With HSE, we obtain for an Ga3≡N• dangling bond near the HfO2/GaN(0001) interface (1.2 Å into the GaN from interface 2, the N face, (000-1), of GaN against HfO2) (remark: one site in one model; this method failed its lab check on Si and SiC; includes rebonding) a Franck–Condon (vertical) charge transition level, 0 → -1, above the GaN valence band edge of 1.71 eV, a reorganization energy in the final charge state, q = 0 → -1 of 1.00 eV and a ΔQ (0/-1) of 5.3 amu^½ Å.
Calculations on an N vacancy near the pseudomorphic Al0.5Ga0.5N/GaN(0001) interface (6.2 Å into the GaN from interface 2, the N face, (000-1), of GaN against Al0.5Ga0.5N, at a site bonded to 4 Ga) with HSE (remark: one site in one model; a metastable level; this method missed its lab check) yield a Franck–Condon (vertical) charge transition level, +3 → +2, above the GaN valence band edge of 1.44 eV, a reorganization energy in the final charge state, q = +3 → +2 of 0.94 eV, a Franck–Condon (vertical) charge transition level, +2 → +3, above the GaN valence band edge of -0.35 eV, a reorganization energy in the final charge state, q = +2 → +3 of 0.85 eV and a ΔQ (+3/+2) of 3.9 amu^½ Å.
With HSE, we obtain for nitrogen vacancy near the Al2O3/GaN(0001) interface (1.5 Å into the GaN from interface 1, the Ga face, (0001), of GaN against Al2O3, at a site bonded to 4 Ga) (remark: one site in one model; one charge is only metastable; not converged with the cell's size; this method missed its lab check; includes rebonding) a Franck–Condon (vertical) charge transition level, -3 → -2, above the GaN valence band edge of 3.06 eV, a reorganization energy in the final charge state, q = -3 → -2 of 1.00 eV and a ΔQ (-2/-3) of 7.5 amu^½ Å.
With HSE, we obtain for V_N near the Si3N4/GaN interface on the polar faces of GaN (4.0 Å into the amorphous Si3N4 from interface 2, the N face, (000-1), of GaN against Si3N4, at a site bonded to 3 Si) (remark: one site in one model; one charge is only metastable; this method missed its lab check; includes rebonding) a Franck–Condon (vertical) charge transition level, 0 → +1, above the GaN valence band edge of 1.94 eV, a reorganization energy in the final charge state, q = 0 → +1 of 1.75 eV and a ΔQ (+1/0) of 6.5 amu^½ Å.
With HSE, we obtain for an N vacancy near the pseudomorphic Al0.25Ga0.75N/GaN(0001) interface (6.1 Å into the Al0.25Ga0.75N from interface 1, the Ga face, (0001), of GaN against Al0.25Ga0.75N, at a site bonded to 1 Al + 3 Ga) (remark: one site in one model; this method missed its lab check) a Franck–Condon (vertical) charge transition level, +1 → 0, above the GaN valence band edge of 3.84 eV, a reorganization energy in the final charge state, q = +1 → 0 of 0.69 eV, a Franck–Condon (vertical) charge transition level, 0 → +1, above the GaN valence band edge of 2.30 eV, a reorganization energy in the final charge state, q = 0 → +1 of 0.85 eV and a ΔQ (+1/0) of 3.0 amu^½ Å.
With HSE, we obtain for V_O near the SiO2/GaN interface on the polar faces of GaN (1.2 Å into the amorphous SiO2 from interface 1, the Ga face, (0001), of GaN against SiO2, at a site bonded to 1 Ga + 1 Si) (remark: one site in one model; a metastable level; this method missed its lab check) a Franck–Condon (vertical) charge transition level, +1 → +2, above the GaN valence band edge of 1.33 eV, a reorganization energy in the final charge state, q = +1 → +2 of 1.29 eV and a ΔQ (+2/+1) of 4.2 amu^½ Å.
Calculations on an interstitial H atom near the interface of Al2SiO5 with GaN(0001) (5.1 Å into the GaN from interface 2, the N face, (000-1), of GaN against Al2SiO5, bonded to 1 Ga + 1 N at charge +1, bonded to 3 Ga at charge -1) with HSE (remark: one site in one model; a metastable level; this method missed its lab check) yield a Franck–Condon (vertical) charge transition level, 0 → -1, above the GaN valence band edge of 3.01 eV, a reorganization energy in the final charge state, q = 0 → -1 of 1.11 eV, a Franck–Condon (vertical) charge transition level, -1 → 0, above the GaN valence band edge of 1.01 eV, a reorganization energy in the final charge state, q = -1 → 0 of 0.89 eV and a ΔQ (0/-1) of 2.2 amu^½ Å.